Calculated properties

initial complex of WOF$_{4}$ with SiCl(CH$_{3}$)$_{3}$ on the gas-phase ligand-exchange pathway to WOClF$_{3}$ + SiF(CH$_{3}$)$_{3}$, singlet by ωB97X-D3(BJ) => Si-F bond distance (bond that forms during the reaction) 3.34 Å, Mayer bond order of the new Si–F bond made by the reaction 0.00
amorphous indium gallium zinc oxide with an atomic ratio of In:Ga:Zn = 5:1:6, O atom (bonded to 2 In and 1 Zn; 3.09 Å from the defect) at an O vacancy (charge 0; the missing O was bonded to 2 In and 1 Ga; nearest metals In at 1.6 Å, Ga at 1.7 Å, In at 2.4 Å, Zn at 3.3 Å and In at 3.6 Å) by LAK on r²SCAN geometries (remark: such values missed their lab check; a learned potential made the glass; it may ionize in a larger cell) => C_Q(¹⁷O) 5.85 MHz
alpha-quartz silica, F–Hf defect pair (F$_{i}$–Hf$_{Si}$), net spin 1 μB at charge 0 and 0 μB at charge -1, in a metastable form at charge 0 by DFT-HSE06 => (−1/0) CTL above the VBM 1.83 eV, (−1/0) CTL below the CBM 5.99 eV
amorphous In-Zn-O with In:Zn = 1:5, In atom (bonded to 5 O; 3.07 Å from the defect) at interstitial H (charge -1; as H on metal; nearest metals Zn at 1.6 Å, Zn at 1.7 Å, Zn at 2.4 Å, Zn at 2.5 Å and In at 3.1 Å) by DFT-r2SCAN (remark: not checked against measurements; a learned potential made the glass; usually not the lowest form at this charge; without the cell's charged background, about 0.2 eV higher per unit of positive charge; with the core hole its sign may differ) => initial-state In 1s binding energy relative to the average for indium in the defect-free film -0.14 eV, initial-state chemical shift of the In 1s XPS binding energy from the same atom's defect-free value -0.06 eV
amorphous phase of La$_{2}$Si$_{2}$O$_{7}$, reaction La-O + NH3 → La-NH2 + H-O of one molecule with one La-O bond, at one 2.43 Å bond picked as typical, with the attacked La bonded to 8 O, and the leaving O to 1 Si and 2 La at angles of 108° and 157° to the bond by r²SCAN+rVV10 (remark: a learned potential made the glass) => calculated zone-centre energy gap of the cell prior to the molecule's arrival 4.51 eV, calculated supercell band gap at Γ with the unreacted molecule nearby 4.55 eV, calculated Γ–Γ gap of the periodic cell in the product configuration 4.52 eV
Si at the Σ5 (001) twist grain boundary in bcc W, one solute atom per 1.00 nm² by DFT-PBEsol (remark: the same calculation in r2SCAN missed its lab check) => solute binding energy at the most stable site relative to a substitutional site in bulk W, negative if bound -1.41 eV
the reaction Ir(hfac)(CO)2* → Ir(CO)2* + hfac* on Ir(111) precovered with 5.0 O per nm², 1.61 nm² cell, hfac: hexafluoroacetylacetonate by optB88-vdW//rev-vdW-DF2 (remark: the same calculation in rev-vdW-DF2 missed its lab check on clean surfaces' barriers; the barrier may be far too high, as the path may not begin at the reactant's lowest pose; DFT didn't follow the whole path; the clean surface's value is doubtful) => TS energy shift, covered minus clean surface, gas-referenced 0.99 eV
T-phase (P42/nmc) Hf$_{0.5}$Zr$_{0.5}$O$_{2}$ (100) film with 8 layers of metal ions and vacuum on both sides, indexed on a 3.6 × 3.6 × 5.2 Å cell, Hf and Zr in alternate planes, with 3 HF taken up on each face per 37 Å² cell by r²SCAN+rVV10 (remark: not checked against measurements) => energy of the parent bulk crystal relative to the bulk monoclinic (P21/c) phase 94.5 meV per cation
clean Re(0001), ordered monolayer of the amine C8H19N (R-NH2 → RNH2*, R = octyl), 5.08 molecules per nm², 1 per cell by rev-vdW-DF2 (remark: not checked against measurements) => monolayer formation energy per molecule from the uncoated substrate and the vapor (negative values favorable) -1.50 eV, area-normalised energy of reaction between the uncoated substrate and the vapour (negative when exothermic) -7.6 eV/nm², bare-substrate work function 5.26 eV
β-Si$_{3}$N$_{4}$(0001) covered with NH$_{2}$ (6.0 nm⁻²) and NH (6.0 nm⁻²), band of the antisymmetric deformation of CH3 bonded to N (8 modes per cell) at the reacting site before the step N-Hf(NH2)(NMe2)2* + NH3 → N-Hf(NH2)2(NMe2)* + HNMe2 (earlier: Hf(NMe2)4 binds at N-H and loses NMe2 as HNMe2, then NH3 replaces the grafted group's NMe2 with NH2, releasing HNMe2), 1.5 nm² cell by r²SCAN+rVV10 (remark: such values missed their lab check in r2SCAN+rVV10) => harmonic frequency ω of the band's lowest-frequency mode 1451 1/cm, upper end of the band's harmonic frequency range 1499 1/cm, harmonic vibrational frequency for an electric field normal to the surface 1480 1/cm, harmonic IR band position for light polarized parallel to the surface 1471 1/cm
near-interface Ge vacancy in HfO$_{2}$/Ge(001), 3.2 Å into the Ge from interface 1, the upper (001) face of Ge against HfO2, at a site bonded to 4 Ge by DFT-HSE06 (remark: one site in one model; a metastable level; includes a wider rearrangement of the stack; not converged with the cell's size; this method missed its lab check) => trap energy E$_{T}$ − E$_{V}$ for the 0/-1 transition, referenced to the Ge valence band 0.38 eV, E$_{CBM}$(Ge) − ε(0/-1) 0.28 eV, (0/-1) charge transition level above the VBM of amorphous HfO$_{2}$ 2.23 eV, trap depth below the conduction band of amorphous HfO$_{2}$, 0/-1 transition 3.32 eV
O-doped 4H-SiC (P6₃mc, 3.0×10²¹ cm⁻³, 6.25% of Si sites substituted), periodic array of neutral dopants, site beside 4 C (quasi-cubic), at the undoped r2SCAN lattice, site symmetry m, no spin-orbit coupling by HSE06 on r²SCAN geometries (remark: not checked against measurements; the structure may be peculiar to so small a cell; another form is close in energy, and other methods may prefer it) => ΔE$_{CBM}$ (doped minus undoped, host cores aligned) 0.311 eV, Bloch spectral weight of the CB edge 83 %, CBM weight on O 1.3 %
thermal atomic layer deposition of Ru on Ru(0001) using Ru(hfac)2(CO)$_{2}$ followed by HCOOH, doses: 10 Pa for 2 s then 100 Pa for 10 s, with 5 s purges, hfac: hexafluoroacetylacetonate by a mean-field microkinetic model on rev-vdW-DF2 (worse than guessing on published processes) (remark: this model missed its lab check; the model has no sink for the precursor's carbon, so any that stays limits growth; self-limited growth, with solid C favoured) => net Ru atom uptake per ALD cycle at 300 °C 0.64 atoms/nm²
aqueous oxidation of the Si-P bond of Si(OH)3-PH2 (a cluster model of phosphorus-doped silicon) by peracetic acid, 3 further explicit waters, etchant at 1 mol/L, multistep oxidation by ωB97M-V/C-PCM//B3LYP-D4 (remark: this method missed its lab check; the change with temperature is unreliable; B3LYP-D4 and ωB97M-V disagree, so the saddle may be misplaced) => lg(k/s⁻¹) per bond from Eyring theory at 80 °C and c(etchant) = 1 mol/L -1.9
amorphous In-Zn oxide (In:Zn = 2:1), In atom (bonded to 6 O; 3.37 Å from the defect) at interstitial H (charge -1; as H on metal; nearest metals In at 1.8 Å, In at 2.0 Å, Zn at 2.9 Å, Zn at 3.1 Å and In at 3.4 Å) by HSE06 on r²SCAN geometries (remark: such values missed their lab check, which had only other elements; a learned potential made the glass; usually not the lowest form at this charge) => ¹¹⁵In NQCC (C_Q) 99 MHz
amorphous indium gallium zinc oxide with an atomic ratio of In:Ga:Zn = 5:1:3, In atom (bonded to 6 O; 3.31 Å from the defect) at an O vacancy (charge +2; the missing O was bonded to 2 In and 2 Zn; nearest metals In at 2.1 Å, Zn at 2.4 Å, In at 2.5 Å, Zn at 2.7 Å and Zn at 2.9 Å) by DFT-r2SCAN (remark: not checked against measurements; a learned potential made the glass; includes a lasting rearrangement of the glass; without the cell's charged background, about 0.2 eV higher per unit of positive charge; with the core hole its sign may differ) => initial-state In 1s binding energy relative to the average for indium in the defect-free film 0.21 eV, initial-state chemical shift of the In 1s XPS binding energy from the same atom's defect-free value 0.05 eV
Mn cluster with 2 atoms on a free-standing MoS$_{2}$ single layer containing V_S at one in 16 top S sites, lowest form found, unreacted with the surface by HSE06+D3(BJ)//r²SCAN+rVV10 (remark: the same calculation in r2SCAN+rVV10 missed its lab check; the flat form isn't level) => cluster binding energy per atom with respect to atoms in vacuum (> 0 if bound) 2.60 eV
niobium carbide [No. 225], Pt interstitial migration by DFT-r2SCAN (remark: not checked against measurements) => migration barrier in all three dimensions 2.89 eV, solution energy at the highest saddle point, relative to bulk Pt 10.15 eV, ΔE (true interstitial − most stable form, on a host atom's site) 0.95 eV, migration barrier for purely interstitial diffusion, without occupying a host lattice site 1.94 eV
atomic Cl on the Mo/Si-terminated tetragonal MoSi2(110) surface, 1.9 Cl atoms/nm², most stable site by rev-vdW-DF2 (remark: this method missed its lab check on pure metals) => adsorption energy of Cl from gaseous HCl with release of ½ H$_{2}$(g), negative for exothermic adsorption -1.44 eV
scandium and vanadium co-doped tetragonal-phase ZrO$_{2}$ (P42/nmc), at 6.25% and 6.25% of cation sites, respectively, stress-free, one quasi-random Zr28Sc2V2O64 cell by HSE06 on r²SCAN+rVV10 geometries (remark: the same calculation in r2SCAN+rVV10 missed its lab check) => relative energy (polar Pca2_1 phase = 0) -18.0 meV per formula unit
amorphous phase of ZrO$_{2}$, one triplet O2 molecule, at one cell's bottleneck, centred 1.53 Å from the nearest atom of the undisturbed glass, closest contact O to Zr 2.12 Å by r²SCAN on r²SCAN+rVV10 geometries (remark: not checked against measurements; a learned potential made the glass; bonds of the glass change; the search can miss sites where the gas takes an electron or reacts; for the intact gas, which may also react with the glass; the gas reacts beyond the saddle; a lower path may be missing; the gas is partly an ion, which semilocal DFT favours; some of the gas's spin passes to the glass) => diffusion barrier (highest point on the lowest-barrier path through the glass, relative to the lowest-energy site) 3.34 eV
SiH$_{2}$Cl$_{2}$(a) → SiH$_{2}$Cl(a) + Cl(a) on Si-terminated TaSi$_{2}$(10$\bar{1}$2) predosed to a coverage of 17.7 Ta atoms/nm², 1.53 nm² cell by rev-vdW-DF2 (remark: this method missed its lab check on clean surfaces' barriers; the layer has a lower arrangement that the search missed; the surface itself rearranges; the clean surface's value is doubtful; further bonds break past the saddle) => TS energy shift, covered minus clean surface, gas-referenced -2.86 eV
amorphous indium gallium zinc oxide with an atomic ratio of In:Ga:Zn = 2:3:1, O atom (bonded to 1 In, 1 Ga and 1 Zn; 3.41 Å from the defect) at an O vacancy holding two H (charge +2; as one H on metal and a hydroxyl; the missing O was bonded to 1 In and 2 Ga; nearest metals Ga at 1.9 Å, In at 2.1 Å, Ga at 2.5 Å, In at 3.1 Å and Ga at 3.5 Å) by DFT-r2SCAN (remark: such values missed their lab check; a learned potential made the glass) => C_Q(¹⁷O) -5.54 MHz, EFG tensor asymmetry 0.67
P-4m2 phase of Si$_{3}$Ge with boron substituted for 0.521% of its silicon atoms (1.9×10²⁰ dopants per cm³), ordered alloy, periodic array of neutral dopants, site beside 4 Si, at the undoped r2SCAN lattice, site symmetry -42m, no spin-orbit coupling by DFT-r2SCAN (remark: the same calculation in HSE06 missed its lab check; another form is close in energy, and other methods may prefer it) => hole optical effective mass along c from the rigid bands of the pristine host at equal carrier density 0.312 m0, optical mass m*$_{opt}$ normal to c (undoped host, rigid bands, same hole concentration) 0.317 m0